Calculated properties

With PBEsol, we obtain for tetragonal AlGa3Ba in I4mm, no. 107 a N(E) within ~0.2 eV of E_F of 0.288 states/eV per atom, a G_Hill of 34.17 GPa, a Young's modulus E in the Hill approximation of 84.71 GPa, an elastic stiffness constant C11 of 82.82 GPa, an elastic stiffness constant C12 of 34.14 GPa and an elastic stiffness constant C13 of 40.59 GPa.

With LDA, we obtain for a (100)-oriented orthorhombic lanthanum yttrium oxide surface in Pnma, no. 62 (slab thickness = 12.1 Å) an electron affinity (EA) of 2.39 eV.

With HSE12, we obtain for a (110)-oriented tetragonal CaSr2 surface in I4/mmm, no. 139 (slab thickness = 14.5 Å) a N(E) within ~0.2 eV of E_F of 1.004 states/eV per atom.

With PBEsol, we obtain for hafnium on the tungsten site in tetragonal Cr2WV in P4/mmm, no. 123 (on 1 of 8 sublattice sites) a substitution energy of 0.82 eV.

With HSE06, we obtain for a (11-20)-oriented trigonal Al3Cu2Co surface in P3m1, no. 156 (slab thickness = 6.8 Å) a N(E) within ~0.2 eV of E_F of 0.218 states/eV per atom and a largest atomic spin magnetic moment of 1.812 Bohr magnetons.

Calculations on copper on the iron site in oP10-iron tetraboride (on 1 of 8 sublattice sites) with PBEsol yield a substitution energy of 3.28 eV.

With rVV10, we obtain for antimony on the tin site in monoclinic SnTi2ZrS8 in P2/m, no. 10 (on 1 of 4 sublattice sites) a N(E) within ~0.4 eV of E_F of 0.164 states/eV per atom.

Calculations on orthorhombic ErCrO3 (erbium chromite) in Pnma, no. 62 with HSE12 yield a largest atomic spin magnetic moment of 2.978 Bohr magnetons. In the lab, it shows an ordered moment of 5.2 μB (for Er, 4.2 K).

With r²SCAN, we obtain for As substituting for Mg in Mg2SiO4 in I41/amd (1 in 8) an a-axis lattice constant of 5.742 Å, a c of 8.284 Å, an average distance from the dopant site to its 6 nearest neighbors of 2.235 Å and a volumetric strain based on volume per atom of 4.531 %.

Calculations on the (010) surface of Ba6O5F in C2/m (17.4 Å film) with HSE06 yield a calculated band-gap energy of 0.00 eV.

Calculations on a (110) slab of monoclinic Si (silicon) in C2/m, no. 12 (film thickness: 10.8 Å, termination: H) with PBEsol yield an E_vac − E_VBM of 5.29 eV.

Calculations on neutral interstitial carbon in cubic Cu4AuGd in F-43m, no. 216 (24-atom supercell) with PBEsol yield a N(E) within ~0.4 eV of E_F of 0.425 states/eV per atom, a spin polarization around the Fermi energy of -7.28 %, a total magnetization of the cell of 28.49 Bohr magnetons and a largest atomic spin magnetic moment of 6.976 Bohr magnetons.

With PBEsol, we obtain for a (110)-oriented tetragonal CoCrV4 surface in P4/mmm, no. 123 (slab thickness = 6.1 Å) a N(E) within ~0.2 eV of E_F of 1.312 states/eV per atom, a spin polarization around the Fermi energy of 9.78 % and a largest atomic spin magnetic moment of 0.920 Bohr magnetons.

With PET-OMat-S (machine-learned potential), we obtain for monoclinic Ag2Au6Mn in C2/m, no. 12 a G_Hill of 26.30 GPa, a Young's modulus E in the Hill approximation of 73.45 GPa, a polycrystalline Poisson's ratio ν (Hill average) of 0.397, a speed of sound (longitudinal, polycrystalline) of 3.169 km/s, a v_t (polycrystal) of 1.312 km/s and a Debye temperature from elastic wave velocities of 170.1 K.

Calculations on a sheet of monoclinic TaHfSe2Te2 in P2/m, no. 10 (layer number N = 1) with rVV10 yield a N(E) within ~0.2 eV of E_F of 0.502 states/eV per atom.

With PBEsol, we obtain for PtSi3As2 in P1 a calculated largest energy gap near the Fermi level of 0.251 eV and a calculated HOMO-LUMO gap of 0.251 eV.

Calculations on a neutral carbon monovacancy (next to 6 Hf) in cubic ZrHf3C4 in Pm-3m, no. 221 (64-atom supercell, elemental reference states) with TM (remark: doubtful: it includes the strain energy of another functional's geometry) yield an E_f of 1.59 eV.

With r²SCAN, we obtain for a neutral Au-on-In antisite (site 1 of 2) in Zr4AuIn3 in P4/mmm (32-atom cell, from the pure elements) an E_f of -0.09 eV.

Calculations on silicon on the boron site (site 4 of 4) in trigonal AlB2P3 in P3m1, no. 156 (8.33% Si substitution) with r²SCAN yield an a-axis lattice constant of 3.416 Å, a c of 17.48 Å, an average distance from the dopant site to its 4 nearest neighbors of 2.267 Å and a volumetric strain based on volume per atom of 2.446 %.

With rev-vdW-DF2, we obtain for Te substituting for Ag in AgBC4N4 in P-43m (1 in 4) a total magnetization of the cell of 0.999 Bohr magnetons and a largest atomic spin magnetic moment of 0.456 Bohr magnetons.

With r²SCAN, we obtain for a (11-20)-oriented trigonal Mg2B surface in P-3m1, no. 164 (slab thickness = 9.4 Å) a surface formation energy of 1.25 J/m2.

Calculations on barium on the potassium site in rhombohedral KTe3O6F in R-3, no. 148 (on 1 of 4 sublattice sites) with r²SCAN yield an a-axis lattice constant of 9.535 Å, a c of 13.94 Å, an average distance from the dopant site to its 7 nearest neighbors of 2.820 Å and a volumetric strain based on volume per atom of 0.289 %.

With HSE06, we obtain for a (010)-oriented orthorhombic GaRhYCa surface in Amm2, no. 38 (slab thickness = 4.0 Å) (remark: doubtful: it includes the strain energy of another functional's geometry) a surface formation energy of 0.91 J/m2.

With PBEsol, we obtain for zinc on the zirconium site in Ruddlesden-Popper ZrBa2O4 (on 1 of 5 sublattice sites) a substitution energy of 9.48 eV.

With HSE06, we obtain for a (110)-oriented tetragonal CuCo2Hf3 surface in P4/mmm, no. 123 (slab thickness = 4.4 Å) a N(E) within ~0.2 eV of E_F of 0.686 states/eV per atom.

With HSE06, we obtain for monoclinic VBa2O4 in P2_1/c, no. 14 (remark: doubtful: it includes the strain energy of another functional's geometry) an enthalpy of formation of -2.88 eV/atom.

With HISS+SOC, we obtain for tellurium on the selenium site in tetragonal Bi2O2Se (bismuth oxyselenide) in I4/mmm, no. 139 (12.5% Te substitution) a calculated largest energy gap near the Fermi level of 0.800 eV and a calculated HOMO-LUMO gap of 0.800 eV.

Calculations on a sheet of Mn2CoO6 in C2/m (2 layers) with r²SCAN (remark: not the ground state) yield a net magnetic moment μ of 0.78 μB per atom.

Calculations on rhombohedral ZrHf3S8 in R-3m, no. 166 with r2SCAN+D3(BJ) yield an enthalpy of formation of -1.88 eV/atom.

Calculations on neutral interstitial nitrogen in hexagonal Ni3CaSi2 in P6/mmm, no. 191 (36-atom supercell, elemental reference states) with PBEsol yield an E_f of 0.13 eV.

With r²SCAN, we obtain for a neutral B vacancy (site 1 of 2) in YbAl3B4O12 in R32 (40-atom cell) an average outward breathing displacement of the defect's nearest neighbours of -0.006 Å and a largest atomic shift in the host crystal of 0.035 Å.

Calculations on Sc6MoAs2 in P-62m with PBEsol+DMFT yield a long-time d-shell moment in the paramagnet (maximum over sites) of 0.044 Bohr magnetons, a maximum short-time (τ = 0) d-shell moment of 1.770 Bohr magnetons and a quasiparticle mass enhancement factor m*/m_b of 1.004.